When β-SrCN2 (space group R-3m) (at 2 GPa) is calculated with HSE06, the calculated band gap is 4.45 eV.